DFT results

Sr₂AgCuS₂F₂ in P4̄m2; GGA-PBEsol; calculated VBM–CBM gap 1.25 eV